We ran DFT (r2SCAN) on Mn3Al4Cr2O12 [I41/amd] and found that its volume per atom is 10 Å3/atom.
We ran DFT (r2SCAN) on HfAl4C4 [P-3m1] and found that its volume per atom is 12 Å3/atom.
When PbMnF8 [C2/m] is calculated with r²SCAN+rVV10, the volume per atom is 13 Å3/atom.
When CaCo2Si2 [I4/mmm] is calculated with DFT (r2SCAN), the volume per atom is 15 Å3/atom.